Calculated properties

Compound  Space group  System  Functional  K$_{0}$ [GPa]
Hf₂SSeTe₂  No. 156  -  optB88-vdW  32
AlGaInN$_{3}$  P3m1  -  PET-OMAD-S (machine-learned potential)  163
BiK$_{2}$S$_{4}$Y  P2/m  -  PET-OMAD-S (machine-learned potential)  42
H$_{2}$LaO$_{2}$Y  P$\bar{4}$m2  (1,1) superlattice  DFT-LDA  129